Computed values

formula; space group; system; method; remark; result
U2Ir2Sn; P4/mbm; In substituting for Sn, 25% In; PBEsol; doubtful; total magnetic moment per cell 6.937 μ_B
thortveitite (Sc2Si2O7); -; manganese incorporated on the silicon sublattice, 1 out of 6; N12; -; "total magnetic moment per cell 2.999 μ_B; maximum atom-resolved spin moment 2.406 μ_B"
VCa2O3; Immm, #71; nitrogen incorporated on the oxygen sublattice (site 1 of 2), 1 out of 24; SOGGA; -; "total magnetic moment per cell 1 μ_B; maximum atom-resolved spin moment 2.356 μ_B"
monoclinic NbInO4; -; silver incorporated on the indium sublattice, 1 out of 4; MVS; -; "total magnetic moment per cell 1.997 μ_B; maximum atom-resolved spin moment 0.759 μ_B"
SnP2O6F2; P-3; Si substituting for P, 1 in 6; LDA; -; "total magnetic moment per cell 1.001 μ_B; maximum atom-resolved spin moment 0.164 μ_B"
UK2O4; I4/mmm, #139; neutral oxygen vacancy (2-fold site), 35 atoms per supercell; PBEsol; -; "total magnetic moment per cell 2 μ_B; maximum atom-resolved spin moment 0.654 μ_B"
NiIr9Fe2; P4/mmm, #123; palladium incorporated on the nickel sublattice, 1 out of 4; PBEsol; doubtful: the cells may be in different spin or electronic states, so their differences needn't come from the stated change; total magnetic moment per cell 5.08 μ_B
ordered Sc0.5Ga0.5N; R-3m, #166; neutral gallium vacancy, 28 atoms per supercell; PBEsol; -; "total magnetic moment per cell 1.073 μ_B; maximum atom-resolved spin moment 0.090 μ_B"
LiNaTe; P-62m, #189; bismuth incorporated on the tellurium sublattice (next to 6 Li and 3 Na), 1 out of 9; LAK; -; "total magnetic moment per cell 1 μ_B; maximum atom-resolved spin moment 0.292 μ_B"
cubic BAs; -; platinum incorporated on the boron sublattice, 1 out of 27; LDA; doubtful; "total magnetic moment per cell 0.043 μ_B; maximum atom-resolved spin moment 0.010 μ_B"
ZnSnS2; -; copper incorporated on the zinc sublattice in a sheet, 1 out of 8; GAM; -; "total magnetic moment per cell 1 μ_B; maximum atom-resolved spin moment 0.199 μ_B"
tetragonal LaVO4; I41/amd; Ti substituting for V, 1 in 6; r2SCAN; -; "total magnetic moment per cell 1 μ_B; maximum atom-resolved spin moment 0.158 μ_B"